Simulation summary

Crystal	Case	Method	Remark	0/-1 trap level above the valence band edge of amorphous HfO₂ [eV]
interstitial oxygen near the interface between amorphous HfO₂ and the underlying amorphous SiO₂	1.3 Å into amorphous HfO₂ from interface 1, bonded to 3 Hf at charge +1 and to 1 Hf + 1 Si at charge -2	r²SCAN	one site in one model; a metastable level in HSE06; includes a wider rearrangement of the stack; the defect moves or rebonds away from this site; not converged with the cell's size; its depth differs with its charge; the same calculation in HSE06 missed its lab check	1.17